Computed values

second intermediate in the aqueous cleavage of the Si-Si bond of SiH2-SiH2 in the ring SiH2(SiH2)5 (a cluster model of amorphous silicon) by water, 3 further explicit waters, in pure water, associative path; at this point: with the bond broken and a new group on the center by B3LYP-D4/C-PCM → Si–Si distance to the leaving group 4.149 angstrom, silicon–oxygen distance in the new bond 1.678 angstrom, angle between the newly formed bond and the leaving-group bond 49 degrees